DFT results

hydrogen-free silicon oxycarbide glass with 9 atomic percent carbon (simulated as Si42C10O64), reaction Si-O + HF → Si-F + H-O of one molecule with one Si-O bond, at one 1.68 Å bond picked for a low product, with the attacked Si bonded to 3 O and 1 C, and the leaving O to 2 Si at an angle of 125° to the bond, before the molecule comes by r2SCAN+rVV10 (remark: the glass is a bond-switching model) → Bader charge of the attacked Si 3.14 e, Bader charge of the leaving O -1.61 e
amorphous SiCN:H with a hydrogen content of 39 at.% (simulation cell Si36N22C28H54), reaction Si-H + HCl → Si-Cl + H2 of one molecule with one Si-H bond, at one 1.5 Å bond picked as typical, with the attacked Si bonded to 1 H, 1 N and 2 C, and the leaving H to 1 Si, before the molecule comes by r2SCAN+rVV10 (remark: the glass is a bond-switching model) → Bader charge of the attacked Si 2.77 e, Bader charge of the leaving H -0.67 e
organosilica glass (SiCOH) with Si:CH3 = 3:2 (model composition Si27C18O45H54), reaction Si-CH3 + HCl → Si-Cl + CH4 of one molecule with one Si-CH3 bond, before reaction, with the molecule sitting by one 1.84 Å bond taken as typical, where the attacked silicon bonds to 3 O and 1 C and the departing carbon to 3 H and 1 Si, making angles of 107°, 112° and 113° with the bond by r2SCAN+rVV10 (remark: the glass is a bond-switching model) → Bader charge of the attacked Si 3.16 e, Bader charge of the leaving C -0.78 e, Bader charge of the molecule's Cl -0.36 e, Bader charge of the transferred H 0.34 e
organosilicate glass (SiCOH) with one methyl group to each Si (modelled as Si22C22O33H66), reaction Si-CH3 + NH3 → Si-NH2 + CH4 of one molecule with one Si-CH3 bond, at one 1.85 Å bond picked as typical, with the attacked Si bonded to 3 O and 1 C, and the leaving C to 3 H and 1 Si at angles of 110°, 111° and 112° to the bond, in the product by r2SCAN+rVV10 (remark: the glass is a bond-switching model) → Bader charge of the attacked Si 3.24 e, Bader charge of the molecule's N -1.66 e
hybrid organosilica glass (SiCOH) with CH2 substituted for one in four bridging oxygens (simulation cell Si32C16O48H32), reaction Si-O + H2 → Si-H + H-O of one molecule with one Si-O bond, in the activated complex formed at one typical bond 1.62 Å long, with 3 O and 1 C around the attacked silicon and 2 Si around the outgoing oxygen at 138° to the bond by r2SCAN+rVV10 (remark: the glass is a bond-switching model) → Bader charge of the attacked Si 3.08 e, Bader charge of the leaving O -1.55 e, Bader charge of the molecule's attacking H -0.60 e, Bader charge of the transferred H 0.54 e
a-Si:H (10% H, H12Si108 cell), reaction Si-Si + NH3 → Si-NH2 + H-Si of one molecule with one Si-Si bond, at one 2.48 Å bond picked for a low transition state, with the attacked Si bonded to 1 H and 3 Si, and the leaving Si to 4 Si at angles of 101°, 118° and 126° to the bond, at the transition state by r2SCAN+rVV10 (remark: a learned potential made the glass; the highest of 2 saddles) → Bader charge of the attacked Si 1.14 e, Bader charge of the leaving Si 0.05 e, Bader charge of the molecule's N -1.40 e, Bader charge of the transferred H 0.46 e
PSG with a 1:8 P:Si atomic ratio (modeled as Si32P4O74), reaction Si-O + HCl → Si-Cl + H-O of one molecule with one Si-O bond, transition state for one 1.63 Å Si–O bond chosen for a low TS energy, attacked Si bonded to 4 O, leaving O bonded to 2 Si with a bond angle of 127° by r2SCAN+rVV10 (remark: the glass is a bond-switching model) → Bader charge of the attacked Si 3.23 e, Bader charge of the leaving O -1.56 e, Bader charge of the molecule's Cl -0.68 e, Bader charge of the transferred H 0.63 e
a-SiOₓ (x = 1.75, Si40O70 model), reaction Si-O + HF → Si-F + H-O of one molecule with one Si-O bond, unreacted molecule beside one Si–O bond (1.63 Å, chosen for a low saddle-point energy), Si under attack 4-fold coordinated by O, leaving O 2-fold by Si at 119° to the bond by r2SCAN+rVV10 (remark: the glass is a bond-switching model) → Bader charge of the attacked Si 3.26 e, Bader charge of the leaving O -1.61 e, Bader charge of the molecule's F -0.80 e, Bader charge of the transferred H 0.74 e